{"compound": "amorphous SiO2 surface bearing 4.1 OH groups per nm²", "system": "reaction O-H* + HfCp2Cl2 → O-Hf(C5H5)2Cl* + HCl (HfCp2Cl2 = dichlorobis(cyclopentadienyl)hafnium), cell footprint 1.45 nm²", "method": "ωB97M-V//r2SCAN+rVV10", "remark": "r2SCAN+rVV10 missed its lab check on barriers; a lower path may exist; one patch of a glass that a learned potential made; the adsorbed and transition states count from slightly different forms of the surface; the slab has a lower form", "activation barrier (from the adsorbed state) [eV]": 0.96}
{"compound": "Si(100)-(2×1), with one OH and one H on each dimer, and every OH on the same side of the row", "system": "reaction O-H* + O-MoO2Cl* → (O)2MoO2* + HCl (later ligand exchange; following O-H* + MoO2Cl2 → O-MoO2Cl* + HCl; the grafted Mo is bonded to one O of the surface), 1.18 nm² cell", "method": "r2SCAN+rVV10", "remark": "this method missed its lab check on barriers", "activation barrier [eV]": 0.85, "reverse barrier (from the adsorbed products) [eV]": 0.34}